Calculated properties

AsAuTe in P2$_1$2$_1$2$_1$
functional: r2SCAN+D4
ΔE$_f$: -0.04 eV per atom

YFe2S2 in P-3m1
functional: r2SCAN meta-GGA
mean atomic volume: 16.3 Å3/atom